Calculated properties

Task: estimate the HISS result for a •Si≡O3 center with S added close to the SiO2/4H-SiC{0001} interface (4.6 Å into the a-SiO2 from interface 1, (0001) Si face of 4H-SiC in contact with SiO2) (remark: one site in one model; a lower structure may be missing; the same calculation in HSE06 missed its lab check).
Answer: ε(0/-1) − E_VBM, 4H-SiC 2.28 eV